Simulation summary

Q: What does TASK on r2SCAN geometries give for heavily beryllium-doped GaP (F-43m, 1.5×10²¹ dopant atoms/cm³ on 6.25% of the gallium sites) (periodic array of neutral dopants, at the undoped r2SCAN lattice, no spin-orbit coupling) (remark: not checked against measurements)?
A: The doped-to-undoped band velocity ratio at the Fermi surface, corrected for supercell band folding is 0.98, the spectral weight of the unfolded band at the Fermi surface is 97 %, the fraction of the band's weight on beryllium at the Fermi surface is 1.5 % and the projection of the pristine host band onto the atom the dopant replaces, at the Fermi surface is 1.7 %.

Q: What does HSE06 on r2SCAN geometries give for Si (Fd-3m) with O on 1.56% of the Si sites (7.7×10²⁰ cm⁻³) (periodic array of neutral dopants, at the undoped r2SCAN lattice, site symmetry mm2, no spin-orbit coupling) (remark: not checked against measurements)?
A: The conduction-band velocity normalised to the undoped value, after correction for supercell folding, at the energy to which one electron per dopant would fill the band is 0.95, the unfolded CB spectral weight at EF assuming 1 e⁻ per dopant is 79 %, the O character of the conduction band at the Fermi level corresponding to one electron per dopant is 1.1 % and the fraction of the conduction band on the replaced host atom prior to doping, at the filling level for one electron per dopant is 1.6 %.

Q: What does LAK on r2SCAN geometries give for Se-doped SnO2 (P42/mnm, 1.04% of O sites substituted, 5.7×10²⁰ cm⁻³) (periodic array of neutral dopants, at the undoped r2SCAN lattice, site symmetry m, no spin-orbit coupling) (remark: not checked against measurements; another form is close in energy, and other methods may prefer it)?
A: The conduction-band velocity normalised to the undoped value, after correction for supercell folding, at the energy to which one electron per dopant would fill the band is 0.99, the unfolded CB spectral weight at EF assuming 1 e⁻ per dopant is 98 %, the Se character of the conduction band at the Fermi level corresponding to one electron per dopant is 0.8 % and the fraction of the conduction band on the replaced host atom prior to doping, at the filling level for one electron per dopant is 0.4 %.

Task: estimate the TASK on r2SCAN geometries result for MgZnO2 (Pmc2₁) containing 6.6×10²⁰ cm⁻³ Ce dopants on Zn sites (Ce occupancy of 3.12% of the Zn sites) (ordered alloy, periodic array of neutral dopants, at the undoped r2SCAN lattice, no spin-orbit coupling) (remark: not checked against measurements).
Answer: doped-to-undoped band velocity ratio at the Fermi surface, corrected for supercell band folding 0.91, spectral weight of the unfolded band at the Fermi surface 84 %, fraction of the band's weight on cerium at the Fermi surface 14 % and projection of the pristine host band onto the atom the dopant replaces, at the Fermi surface 1.1 %

Q: What does TASK on r2SCAN geometries give for Zn2SnO4 (P4122) with Hf on 6.25% of the Zn sites (1.5×10²¹ cm⁻³) (periodic array of neutral dopants, site beside 6 O, at the undoped r2SCAN lattice, site symmetry 2, no spin-orbit coupling) (remark: not checked against measurements; another form is close in energy, and other methods may prefer it)?
A: The doped-to-undoped band velocity ratio at the Fermi surface, corrected for supercell band folding is 0.94, the spectral weight of the unfolded band at the Fermi surface is 95 %, the fraction of the band's weight on hafnium at the Fermi surface is 1.9 % and the projection of the pristine host band onto the atom the dopant replaces, at the Fermi surface is 0.7 %.

Task: estimate the TASK on r2SCAN geometries result for F-43m InP containing 3.1×10²⁰ cm⁻³ of Ca_In defects (1.56% of In sites) (periodic array of neutral dopants, at the undoped r2SCAN+rVV10 lattice, no spin-orbit coupling) (remark: not checked against measurements).
Answer: doped-to-undoped band velocity ratio at the Fermi surface, corrected for supercell band folding 0.85, spectral weight of the unfolded band at the Fermi surface 89 %, fraction of the band's weight on calcium at the Fermi surface 1.5 % and projection of the pristine host band onto the atom the dopant replaces, at the Fermi surface 0.4 %

Q: What does LAK on r2SCAN geometries give for β-Ga2O3 (C2/m) with Ce on 1.67% of the Ga sites (6.3×10²⁰ cm⁻³) (periodic array of neutral dopants, site beside 6 O, at the undoped r2SCAN lattice, no spin-orbit coupling) (remark: not checked against measurements; dopant states pin the Fermi level, so the carrier count is an estimate)?
A: The band velocity relative to the undoped band's (corrected for the array's band folding, conduction band, at the level that 0.5 electrons per dopant would reach) is 0.98, the spectral weight kept by the unfolded band (conduction band, at the level that 0.5 electrons per dopant would reach) is 95 %, the share of the band on Ce (conduction band, at the level that 0.5 electrons per dopant would reach) is 0.8 % and the share of the band on the replaced atom before doping (conduction band, at the level that 0.5 electrons per dopant would reach) is 0.9 %.

Task: estimate the HSE06 on r2SCAN geometries result for Sn-substituted cubic SrTiO3 (Pm-3m) ([Sn] = 1.0×10²¹ cm⁻³, 6.25% of Ti sites) (periodic array of neutral dopants, at the undoped r2SCAN lattice, no spin-orbit coupling) (remark: not checked against measurements; forms that distort the whole host were lower).
Answer: conduction-band velocity normalised to the undoped value, after correction for supercell folding, at the energy to which one electron per dopant would fill the band 1, unfolded CB spectral weight at EF assuming 1 e⁻ per dopant 72 %, Sn character of the conduction band at the Fermi level corresponding to one electron per dopant 0.0 % and fraction of the conduction band on the replaced host atom prior to doping, at the filling level for one electron per dopant 6.0 %